DFT results

At the DFT-PBEsol level, monoclinic Na3LiB2F10 in C2/m shows a heat of formation of -2.90 eV per atom.